1. amorphous In-Ga-Zn-O (In:Ga:Zn = 4:1:1), O atom (bonded to 2 In and 1 Ga; 3.51 Å from the defect) at an O vacancy (charge 0; the missing O was bonded to 2 In and 1 Ga; nearest metals In at 1.6 Å, In at 1.8 Å, Ga at 2.8 Å, In at 3.2 Å and In at 3.9 Å): r²SCAN (remark: such values missed their lab check; a learned potential made the glass; includes a lasting rearrangement of the glass) ¹⁷O QCC (C_Q) 4.47 MHz, electric-field-gradient (EFG) asymmetry η 0.80
2. amorphous InGaZnO4, O atom (bonded to 1 In and 2 Ga; 3.44 Å from the defect) at an O vacancy holding one H (charge -1; as H on metal; the missing O was bonded to 1 In, 2 Ga and 1 Zn; nearest metals Zn at 1.8 Å, Ga at 2.2 Å, Ga at 2.4 Å, In at 2.5 Å and Ga at 2.9 Å): LAK on r2SCAN geometries (remark: such values missed their lab check; a learned potential made the glass; it may ionize in a larger cell; metals trap two of the electrons, and in HSE06 such forms are almost never as stable as charge +1; includes a lasting rearrangement of the glass) ¹⁷O QCC (C_Q) 3.15 MHz
3. amorphous In-Ga-Zn oxide (In:Ga:Zn = 2:1:1), O atom (neighbours In at 2.06 Å (which has 5 O), In at 2.13 Å (4 O), In at 2.25 Å (6 O), In at 2.38 Å (5 O); 2.56 Å from the defect) at interstitial H (charge -1; as H on metal; nearest metals In at 1.9 Å, In at 2.0 Å, Ga at 3.2 Å, Ga at 3.3 Å and In at 3.3 Å): HSE06 on r2SCAN geometries (remark: such values missed their lab check; a learned potential made the glass; usually not the lowest form at this charge) ¹⁷O QCC (C_Q) 1.58 MHz, electric-field-gradient (EFG) asymmetry η 0.17
4. amorphous In-Ga-Zn oxide (In:Ga:Zn = 2:3:1), O atom (bonded to 2 In, 1 Ga and 1 Zn; 3.42 Å from the defect) at an O vacancy (charge +2; the missing O was bonded to 1 In and 2 Ga; nearest metals Ga at 2.2 Å, In at 2.3 Å, Ga at 2.4 Å, Ga at 3.4 Å and Zn at 3.5 Å): HSE06 on r2SCAN geometries (remark: such values missed their lab check; a learned potential made the glass) ¹⁷O QCC (C_Q) -3.12 MHz
5. amorphous In-Zn oxide (In:Zn = 5:1), O atom (bonded to 3 In; to 4 In without the defect; 2.77 Å from the defect) at interstitial H (charge -1; as a hydroxyl; nearest metals In at 2.4 Å, In at 2.6 Å, In at 2.6 Å, In at 2.9 Å and In at 3.0 Å): r²SCAN (remark: such values missed their lab check; a learned potential made the glass; it may ionize in a larger cell; metals trap two of the electrons, and in HSE06 such forms are almost never as stable as charge +1; includes a lasting rearrangement of the glass; the sign means little, as η is near 1) ¹⁷O QCC (C_Q) 4.31 MHz, electric-field-gradient (EFG) asymmetry η 0.92
6. amorphous In-Ga-Zn oxide (In:Ga:Zn = 3:2:1), O atom (bonded to 2 Ga and 2 Zn; 3.59 Å from the defect) at an O vacancy holding one H (charge -1; as H on metal; the missing O was bonded to 2 In and 2 Ga; nearest metals In at 2.0 Å, In at 2.3 Å, Ga at 2.3 Å, Ga at 2.3 Å and In at 2.9 Å): HSE06 on r2SCAN geometries (remark: such values missed their lab check; a learned potential made the glass; it may ionize in a larger cell; metals trap two of the electrons, and in HSE06 such forms are almost never as stable as charge +1) ¹⁷O QCC (C_Q) 2.31 MHz
7. amorphous In-Ga-Zn-O (In:Ga:Zn = 3:1:2), O atom (of a hydroxyl; neighbours In at 2.17 Å (which has 6 O), In at 2.19 Å (5 O); H at 0.981 Å; 0.98 Å from the defect) at interstitial H (charge -1; as a hydroxyl; nearest metals In at 2.6 Å, In at 2.7 Å, In at 3.0 Å, In at 3.0 Å and In at 3.1 Å): HSE06 on r2SCAN geometries (remark: such values missed their lab check; a learned potential made the glass; the structure isn't a minimum in HSE06; it may ionize in a larger cell; metals trap two of the electrons, and in HSE06 such forms are almost never as stable as charge +1; includes a lasting rearrangement of the glass) ¹⁷O QCC (C_Q) -5.68 MHz, electric-field-gradient (EFG) asymmetry η 0.60
8. amorphous In-Ga-Zn-O (In:Ga:Zn = 1:3:2), O atom (bonded to 1 In, 1 Ga and 1 Zn; 2.84 Å from the defect) at an O vacancy holding two H (charge 0; as two H on metals; the missing O was bonded to 2 Ga and 1 Zn; nearest metals Ga at 1.9 Å, Ga at 2.0 Å, Zn at 2.2 Å, Ga at 3.1 Å and Ga at 3.2 Å): LAK on r2SCAN geometries (remark: such values missed their lab check; a learned potential made the glass) ¹⁷O QCC (C_Q) 5.09 MHz